First-principles data

compound  space group  system  theory  remark  surface energy [J/m²]
(001)-oriented Hf₃Zr₂ surface  C2/m, no. 12  thickness t = 14.5 Å  DFT (PBE)  -  1.84
(100)-oriented Li₃PS₄ surface  I4̄2m, no. 121  thickness t = 8.3 Å  PET-MAD-S 1.6 (machine-learned potential)  -  0.55
CuAl4  Immm  (001) surface, 21.1 Å film  PET-MAD-S 1.6 (machine-learned potential)  -  1.18
L12 AuAg3  Pm-3m  (111) surface, 9.4 Å film  PET-MAD-S 1.6 (machine-learned potential)  -  0.93
N-melilite (N₄O₃Si₃Y₂)  -  (100) surface, thickness t = 11.4 Å  r2SCAN meta-GGA  doubtful: it includes the strain energy of another functional's geometry  2.76
(112̄0)-oriented AlAsInP surface  R3m, no. 160  thickness t = 8.2 Å  SevenNet-0 (machine-learned potential)  -  0.56
ReFe3  P63/mmc  (0001) surface, 4.0 Å film  DFT (PBEsol)  doubtful  3.24
(100)-oriented AlGa₂P₃ surface  I4̄m2, no. 119  thickness t = 7.7 Å  r2SCAN meta-GGA  doubtful: it includes the strain energy of another functional's geometry  0.94